substitutional N at the O site in a-InGaZnO with In:Ga:Zn = 5:1:6, at an O site originally bonded to Zn at 1.94 Å, Zn at 1.97 Å, Zn at 2.03 Å, In at 2.10 Å by HSE06 hybrid DFT (remark: a learned potential made the glass; not checked against measurements, and a related check on crystals missed; one site in one model) => trap level E_t − E_v (+/-) 1.70 eV
gaseous ZnEt(PMe3), name: ethyl(trimethylphosphine)zinc by ωB97M-V//ωB97X-D3(BJ) (remark: not checked against measurements) => adiabatic electron affinity (anion is a weakly bound complex of fragments) 0.73 eV
gas-phase dissociative ionization e⁻ + RhCp(CO)(N2) → RhCp(CO)⁺ + N2 + 2 e⁻ by PBE0-D3(BJ)//ωB97X-D3(BJ) (remark: not checked against measurements) => minimum energy thermochemically required for the reaction at 0 K 7.92 eV
vapor-phase Ir(NH2)3 splitting into neutral Ir(NH2)2 and NH2 fragments by ωB97M-V//ωB97X-D3(BJ) (remark: not checked against measurements; includes a large, rough spin-orbit shift) => energy required to break the bond at T = 0 K 3.32 eV
Ru(CO)4 on Ru/Si-terminated RuSi(110) (CsCl prototype) by rev-vdW-DF2 => nearest surface Si distance from adsorbate Ru 2.52 Å, nearest-neighbour distance from adsorbate Ru to surface Ru 2.86 Å, nearest surface Ru distance from adsorbate C 2.06 Å, largest Ru-C bond length inside the adsorbate 2.14 Å, largest C-O bond length inside the adsorbate 1.17 Å
CH2NCH adsorbed on the Al-terminated θ-CuAl2(001) surface by rev-vdW-DF2 => nearest surface Al distance from adsorbate C 2.04 Å, nearest surface Al distance from adsorbate N 2.00 Å, largest C-H bond length inside the adsorbate 1.10 Å, largest C-N bond length inside the adsorbate 1.43 Å
fcc Cu(111) / bcc Mo(001) junction, listed from the bottom up, matched at 9:5 surface cells, strained by up to 1.1%, each crystal's close-packed rows turned from the last one's by 16° by r2SCAN + Landauer transport (remark: this method missed its lab check; an idealized interface; it has moments that may be an artifact) => RA product 0.816 fΩ m², mean electron reflectivity seen from the lower Cu 46.3 %, R̄ (incident from top Mo) 51.4 %, area-normalized Landauer conductance 0.5983 ×10¹⁵ S/m²
L12 lanthanum tristannide (Pm-3m, no. 221), (110) top surface, current along [001], single crystal with fully diffuse surfaces by r2SCAN + a Boltzmann size-effect model (remark: not checked against measurements; its bulk resistivity comes from a calculation that missed its lab check; the lattice has imaginary phonons at 295 K in one or more functionals) => electrical resistivity as a 5 nm thin film at 295 K 37.0 μΩ-cm, electrical resistivity as a 10 nm thin film at 295 K 31.7 μΩ-cm, electrical resistivity as a 20 nm thin film at 295 K 29.1 μΩ-cm